Simulation summary

InBiO2 (R-3m)
functional: HSE06
remark: doubtful: it includes the strain energy of another functional's geometry
formation energy: -1.17 eV per atom